First-principles data

Q: What does rMS-RPBEl give for orthorhombic As3 Ga1 In2(100) in Cmc21, No. 36 (film 12.3 angstroms in thickness)?
A: The theoretical smallest direct gap is 0.950 eV.

Q: What does r2SCAN give for monoclinic Bi2 Na1 Nb1 O6 in P21/c, No. 14?
A: The V/N is 14 A^3/atom.